Simulation summary

As-substituted ZnSe (F-43m, Se-site dopant fraction 6.25%, dopant concentration 1.4×10²¹ cm⁻³), periodic array of neutral dopants, at the undoped r2SCAN lattice, no spin-orbit coupling by HSE06 on r2SCAN geometries (remark: not checked against measurements) => Fermi level below the valence band edge (undoped host with as many holes in rigid bands) 0.231 eV, density of states at the Fermi level (undoped host with as many holes in rigid bands) 9.2e+21 per eV per cm³
F-43m ZnTe containing 2.8×10²⁰ cm⁻³ of Li_Zn defects (1.56% of Zn sites), periodic array of neutral dopants, at the undoped r2SCAN+rVV10 lattice, no spin-orbit coupling by LAK on r2SCAN geometries (remark: not checked against measurements) => Fermi level below the valence band edge 0.100 eV, Fermi level below the conduction band edge 2.235 eV
heavily Zn-doped InAlP$_{2}$ (P-4m2) with 6.25% substitution on the In sublattice (6.8×10²⁰ cm⁻³), ordered alloy, periodic array of neutral dopants, at the undoped r2SCAN lattice, no spin-orbit coupling by LAK on r2SCAN geometries (remark: not checked against measurements) => Fermi level below the valence band edge (undoped host with as many holes in jellium) 0.199 eV
phosphorus-doped 2H-MoSe$_{2}$ (P63/mmc) at a doping level of 6.7×10²⁰ atoms/cm³ (2.08% Se-site substitution), bulk layered crystal, periodic array of neutral dopants, at the undoped r2SCAN+rVV10 lattice, no spin-orbit coupling by HSE06 on r2SCAN+rVV10 geometries (remark: not checked against measurements; the sampled k-points may miss some valleys) => Fermi level below the valence band edge (undoped host with as many holes in jellium) 0.320 eV
Zn-substituted GaSb (F-43m, Ga-site dopant fraction 6.25%, dopant concentration 1.1×10²¹ cm⁻³), periodic array of neutral dopants, at the undoped r2SCAN+rVV10 lattice, no spin-orbit coupling by HSE06 on r2SCAN geometries (remark: not checked against measurements) => Fermi level below the valence band edge (undoped host with as many holes in rigid bands) 0.386 eV, density of states at the Fermi level (undoped host with as many holes in rigid bands) 4.7e+21 per eV per cm³
crystalline germanium (Fd-3m) with 6.8×10²⁰ cm⁻³ of magnesium impurities occupying 1.56% of the lattice sites, periodic array of neutral dopants, at the undoped r2SCAN lattice, no spin-orbit coupling, conduction band edge taken at L by r2SCAN (remark: not checked against measurements) => Fermi level below the valence band edge (undoped host with as many holes in jellium) 0.491 eV
GaAs (F-43m) with Mn on 3.12% of the Ga sites (6.9×10²⁰ cm⁻³), periodic array of neutral dopants, at the undoped r2SCAN lattice, site symmetry -43m, no spin-orbit coupling by TASK on r2SCAN geometries (remark: not checked against measurements; the Fermi level is uncertain) => Fermi level below the valence band edge 0.167 eV, Fermi level below the conduction band edge 1.690 eV
2H-WSe2 (P63/mmc) with P on 2.08% of the Se sites (6.7×10²⁰ cm⁻³), bulk layered crystal, periodic array of neutral dopants, at the undoped r2SCAN+rVV10 lattice, no spin-orbit coupling by LAK on r2SCAN+rVV10 geometries (remark: not checked against measurements; the sampled k-points may miss some valleys) => Fermi level below the valence band edge (undoped host with as many holes in jellium) 0.302 eV
heavily Zn-doped GaAlAs$_{2}$ (P-4m2) with 6.25% substitution on the Al sublattice (6.8×10²⁰ cm⁻³), ordered alloy, periodic array of neutral dopants, at the undoped r2SCAN lattice, no spin-orbit coupling by TASK on r2SCAN geometries (remark: not checked against measurements) => Fermi level below the valence band edge (undoped host with as many holes in rigid bands) 0.192 eV, density of states at the Fermi level (undoped host with as many holes in rigid bands) 5.7e+21 per eV per cm³
F-43m InAs containing 2.8×10²⁰ cm⁻³ of Hg_In defects (1.56% of In sites), periodic array of neutral dopants, at the undoped r2SCAN+rVV10 lattice, no spin-orbit coupling by TASK on r2SCAN geometries (remark: not checked against measurements) => Fermi level below the valence band edge 0.114 eV, Fermi level below the conduction band edge 0.711 eV
SiGe (F-43m) with V on 3.12% of the Si sites (7.3×10²⁰ cm⁻³), ordered alloy, periodic array of neutral dopants, at the undoped r2SCAN lattice, no spin-orbit coupling by r2SCAN (remark: not checked against measurements) => Fermi level below the valence band edge (undoped host with as many holes in jellium) 0.295 eV
heavily Be-doped Si$_{3}$Ge (P-4m2) with 6.25% substitution on the Ge sublattice (7.5×10²⁰ cm⁻³), ordered alloy, periodic array of neutral dopants, at the undoped r2SCAN lattice, no spin-orbit coupling by r2SCAN (remark: not checked against measurements) => Fermi level below the valence band edge (undoped host with as many holes in rigid bands) 0.430 eV, density of states at the Fermi level (undoped host with as many holes in rigid bands) 5.9e+21 per eV per cm³
F-43m InSb containing 2.3×10²⁰ cm⁻³ of Cd_In defects (1.56% of In sites), periodic array of neutral dopants, at the undoped r2SCAN+rVV10 lattice, no spin-orbit coupling by r2SCAN (remark: not checked against measurements) => Fermi level below the valence band edge (undoped host with as many holes in rigid bands) 0.128 eV, density of states at the Fermi level (undoped host with as many holes in rigid bands) 2.7e+21 per eV per cm³
F-43m AlSb containing 5.4×10²⁰ cm⁻³ of Mg_Al defects (3.12% of Al sites), periodic array of neutral dopants, at the undoped r2SCAN+rVV10 lattice, no spin-orbit coupling by r2SCAN (remark: not checked against measurements) => Fermi level below the valence band edge 0.160 eV, Fermi level below the conduction band edge 1.609 eV
Cd-substituted GaP (F-43m, Ga-site dopant fraction 6.25%, dopant concentration 1.5×10²¹ cm⁻³), periodic array of neutral dopants, at the undoped r2SCAN lattice, no spin-orbit coupling by TASK on r2SCAN geometries (remark: not checked against measurements) => Fermi level below the valence band edge 0.303 eV, Fermi level below the conduction band edge 2.597 eV
heavily doped SiGe (F-43m) with 3.12% substitution of Ge by V ([V] = 7.3×10²⁰ cm⁻³), ordered alloy, periodic array of neutral dopants, at the undoped r2SCAN lattice, no spin-orbit coupling by r2SCAN (remark: not checked against measurements) => Fermi level below the valence band edge (undoped host with as many holes in rigid bands) 0.296 eV, density of states at the Fermi level (undoped host with as many holes in rigid bands) 4e+21 per eV per cm³
antimony-doped 2H-MoTe$_{2}$ (P63/mmc) at a doping level of 2.6×10²⁰ atoms/cm³ (1% Te-site substitution), bulk layered crystal, periodic array of neutral dopants, at the undoped r2SCAN+rVV10 lattice, no spin-orbit coupling by r2SCAN on r2SCAN+rVV10 geometries (remark: not checked against measurements; the sampled k-points may miss some valleys) => Fermi level below the valence band edge (undoped host with as many holes in jellium) 0.096 eV
Si-substituted BP (F-43m, P-site dopant fraction 3.12%, dopant concentration 1.3×10²¹ cm⁻³), periodic array of neutral dopants, at the undoped r2SCAN lattice, no spin-orbit coupling by HSE06 on r2SCAN geometries (remark: not checked against measurements) => Fermi level below the valence band edge (undoped host with as many holes in jellium) 0.365 eV
F-43m GaP containing 7.7×10²⁰ cm⁻³ of Zn_Ga defects (3.12% of Ga sites), periodic array of neutral dopants, at the undoped r2SCAN lattice, no spin-orbit coupling by r2SCAN (remark: not checked against measurements) => Fermi level below the valence band edge (undoped host with as many holes in rigid bands) 0.216 eV, density of states at the Fermi level (undoped host with as many holes in rigid bands) 5.5e+21 per eV per cm³
N-substituted ZnTe (F-43m, Te-site dopant fraction 6.25%, dopant concentration 1.1×10²¹ cm⁻³), periodic array of neutral dopants, at the undoped r2SCAN+rVV10 lattice, no spin-orbit coupling by HSE06 on r2SCAN geometries (remark: not checked against measurements) => Fermi level below the valence band edge (undoped host with as many holes in jellium) 0.260 eV
Si3Ge (P-4m2) with Al on 0.521% of the Si sites (1.9×10²⁰ cm⁻³), ordered alloy, periodic array of neutral dopants, site beside 2 Si and 2 Ge, at the undoped r2SCAN lattice, site symmetry mm2, no spin-orbit coupling by TASK on r2SCAN geometries (remark: not checked against measurements; another form is close in energy, and other methods may prefer it) => Fermi level below the valence band edge 0.126 eV, Fermi level below the conduction band edge 0.852 eV
F-43m InAs containing 2.8×10²⁰ cm⁻³ of Ca_In defects (1.56% of In sites), periodic array of neutral dopants, at the undoped r2SCAN+rVV10 lattice, no spin-orbit coupling by LAK on r2SCAN geometries (remark: not checked against measurements) => Fermi level below the valence band edge 0.101 eV, Fermi level below the conduction band edge 0.728 eV
Sn-substituted GaAs (F-43m, As-site dopant fraction 6.25%, dopant concentration 1.4×10²¹ cm⁻³), periodic array of neutral dopants, at the undoped r2SCAN lattice, no spin-orbit coupling by LAK on r2SCAN geometries (remark: not checked against measurements) => Fermi level below the valence band edge (undoped host with as many holes in jellium) 0.340 eV
AlAs (F-43m) with Be on 3.12% of the Al sites (6.8×10²⁰ cm⁻³), periodic array of neutral dopants, at the undoped r2SCAN lattice, no spin-orbit coupling by r2SCAN (remark: not checked against measurements) => Fermi level below the valence band edge (undoped host with as many holes in jellium) 0.143 eV